formula  symmetry  case  theory  remark  result  measured
DyCo4B  P6/mmm  -  r2SCAN meta-GGA  -  density 9.27 g/cm³; energy above competing phases 47 meV/atom; states at Fermi level 0.56 per eV per atom  -
Ir11Zn6B5  Pmm2  -  r2SCAN meta-GGA  -  bulk modulus 253 GPa  -
ZnAl2GeN4  I-42m  -  HSE06 hybrid DFT  -  calculated least direct gap 4.27 eV  -
HgZn2S3  Cc  -  DD-RSH-CAM with spin-orbit coupling  -  calculated excess of the least direct gap over the band gap by DD-RSH-CAM 0.00 eV  -
platinum disulfide  R-3m  (0001) face  r2SCAN+rVV10  -  ionization potential 6.2 eV  -
CrB-type VB  Cmcm  (131) surface  r2SCAN meta-GGA  -  work function 3.8 eV  -
AgZrF6  P-1  wavelength: 193  HSE06 with independent particles, at long wavelengths  -  long-wave refractive index by independent particles on HSE06's bands 1.54; long-wave birefringence by independent particles on HSE06's bands 0.088  -
Y3GaSe2  C2/m  temperature: 300, grain: 20, mass of: Se, mass: 27.0  Boltzmann equation in r2SCAN, with Se's mass set to 27  without scattering by electrons; metallic, and in good metals electrons carry most of the heat; the lattice part leaves out scattering by electrons, so may be too high  mean lattice thermal conductivity at 300 K by the Boltzmann equation in r2SCAN, with one element's mass changed 8.31 W/(m K); lattice thermal conductivity in its best direction at 300 K by the Boltzmann equation in r2SCAN, with one element's mass changed 9.15 W/(m K); lattice thermal conductivity in its worst direction at 300 K by the Boltzmann equation in r2SCAN, with one element's mass changed 7.69 W/(m K); ratio of the best direction's lattice thermal conductivity to the worst's at 300 K by the Boltzmann equation in r2SCAN, with one element's mass changed 1.19; mean lattice thermal conductivity with one isotope of each element at 300 K by the Boltzmann equation in r2SCAN, with one element's mass changed 8.37 W/(m K); lattice thermal conductivity along a at 300 K by the Boltzmann equation in r2SCAN, with one element's mass changed 9.03 W/(m K)  -
CaAl2Si2-type BaMg2As2  -  -  an independent-particle absorption spectrum (r2SCAN, shifted to HSE06's gap)  -  calculated height of the onset of absorption above the band gap 0.56 eV; birefringence at 589 nm 0.095; refractive index at 589 nm 3.41  -
PbZrO4  I41/a  -  HSE06 hybrid DFT  -  calculated least direct gap 3.00 eV  -
BeCdSn2P4  I-4  -  AMSET without the carriers' screening of phonons (r2SCAN's bands fitted to HSE06's, with spin-orbit coupling)  -  mobility with 10¹⁹ electrons per cm³ at 600 K by AMSET 102 cm²/(V s)  -
Mg4HgS5  R-3m  -  r2SCAN+rVV10  -  volume 18 Å³ per atom  -
Y3NiAl3Ge2  P-62m  -  r2SCAN meta-GGA  -  shear modulus 63 GPa; Young's modulus 153 GPa  -
CoSb(PO4)2  P-1  -  r2SCAN+rVV10, calibrated  -  isomer shift of ¹²¹Sb -0.27 mm/s  -
sphalerite zinc telluride  -  -  Boltzmann equation in r2SCAN+rVV10  -  share of the lattice thermal conductivity that is tunnelling between modes at 300 K by the Boltzmann equation in r2SCAN 0.71 %; ratio of the best direction's lattice thermal conductivity to the worst's at 300 K by the Boltzmann equation in r2SCAN 1.00; lattice thermal conductivity in its worst direction at 300 K by the Boltzmann equation in r2SCAN 20.58 W/(m K); mean width of the phonons, as a share of their frequency, at 300 K by the Boltzmann equation in r2SCAN 1.07 %; mean lattice thermal conductivity at 300 K by the Boltzmann equation in r2SCAN 20.58 W/(m K)  thermal conductivity = 0.18 W/(cm K) (300 K, lattice part)
Fe6Ti4O15  P-1  -  r2SCAN+U  -  bulk modulus 191 GPa  -
Li2Ni2Si  R-3m  -  r2SCAN meta-GGA  -  width of the hyperbolic range of photon energy 0.00 eV; chroma C* 3; lightness L* 80; redness a* -2; yellowness b* 2; least plasma energy over polarisations 4.75 eV  -
LuAuSn  F-43m  -  r2SCAN meta-GGA  -  density 11.28 g/cm³; energy above competing phases -162 meV/atom; cohesive energy 4.52 eV/atom; states at Fermi level 0.03 per eV per atom  -
Na3Ag  Pmmn  -  r2SCAN meta-GGA  -  density 2.75 g/cm³; energy above competing phases 72 meV/atom; cohesive energy 1.48 eV/atom; states at Fermi level 0.34 per eV per atom  -
strontium arsenate  R-3m  -  r2SCAN+rVV10, harmonic  -  lowest optical phonon at Γ (negative if imaginary) by r2SCAN 16 cm⁻¹; highest phonon at Γ without the LO shift by r2SCAN 879 cm⁻¹; lowest phonon among the waves that double the cell (negative if imaginary) by r2SCAN -39 cm⁻¹; most imaginary phonon (negative, or 0 if there is none) by r2SCAN -39 cm⁻¹; top of the phonon spectrum by r2SCAN 938 cm⁻¹  -
Ca2B2O5  P21/c  -  r2SCAN meta-GGA  -  shear modulus 40 GPa; Young's modulus 105 GPa  -
Cu2InAlTeS3  P1  -  AMSET without the carriers' screening of phonons (r2SCAN's bands fitted to HSE06's, with spin-orbit coupling)  -  share of polar phonons in the pure crystal's scattering of holes at 600 K 95 %; ratio of the best axis's peak power factor with holes at 600 K by AMSET to the worst axis's at that doping 1.1; peak power factor with holes at 600 K by AMSET along the best axis 17.8 μW/(cm K²); conductivity with 10¹⁹ holes per cm³ at 600 K by AMSET 17 S/cm; mobility with 10¹⁹ holes per cm³ at 600 K by AMSET 11 cm²/(V s)  -
ruthenium dioxide  I4_1/amd  (102) face  r2SCAN meta-GGA  -  work function 5.3 eV  RuO2 (P42/mnm): work function = 5 eV (approximate, electrode)
La3Al2  Immm  -  r2SCAN meta-GGA  -  bulk modulus 47 GPa  -
BaBiSb  P2_1/m  -  r2SCAN meta-GGA  -  energy of formation -0.9 eV per atom  -
phenacite (beryllium silicate)  -  (21-31) face  r2SCAN meta-GGA  -  surface energy 1.4 J/m²  -
Ca4MnFe3O10  P2_1/c  -  r2SCAN+U  -  density 4.04 g/cm³; energy above competing phases 3 meV/atom  -
SnIrTe  P2_1/c  -  r2SCAN+rVV10  -  bulk modulus 120 GPa  -
Fe2Zn3  I4/mmm  -  r2SCAN+rVV10  -  energy of formation 0.0 eV per atom  -
Ca6ZrO8  Fm-3m  -  r2SCAN meta-GGA  -  lattice thermal conductivity in its best direction at 300 K by the Boltzmann equation in r2SCAN 7.44 W/(m K)  -
Sr2AmZrO6  P4/mmm  -  r2SCAN meta-GGA  -  calculated band gap 0.9 eV  -
Pd2Au3In3  Pbam  (041) face  r2SCAN+rVV10  -  surface energy 1.0 J/m²  -